Crystal & Space group & Method & Lattice parameter a [Å] & Length of lattice vector c [Å] \\
\hline
AlIn$_{5}$N$_{2}$As$_{4}$ & P3m1, #156 & r2SCAN & 3.999 & 19.78 \\